Simulation summary

| crystal | space group | system | theory | electron affinity [eV] | experiment |
|---|---|---|---|---|---|
| rutile TiO2 | P42/mnm | (110) surface, 6.5 Å film | DFT (PBEsol) | 5.17 | TiO2 (rutile, P42/mnm): electron affinity 3.9 eV (approximate) |
| SnGeSb4Te8 | C2/m | sheet, 1 layer | HSE06@PBE | 3.98 | - |
| RbF (rubidium fluoride) | - | film with its surfaces parallel to the (001) planes, thickness ~11 Å, Ag replacing the outermost Rb atoms | hybrid DFT (HSE06) | 3.98 | - |
| LiAlS2 (lithium aluminum disulfide) | P3m1 | (11-20) surface, 11.3 Å thick layer | DFT (r2SCAN) | 3.47 | - |
| SnSi2Ge3 | I-4m2 | (100) surface, film thickness: 4.0 Å, termination: H | RPBE | 2.98 | - |
| SnBiSbTe4 | R3m | sheet, 1 layer | rVV10 | 4.49 | - |
| Ga4AlAs5 | Cm | (11-20) surface, 8.1 Å film | DFT (PBEsol) | 4.13 | - |
| Zn2CdSSe2 | P3m1 | (11-20) surface, 4.0 Å thick layer | DFT (PBEsol) | 3.58 | - |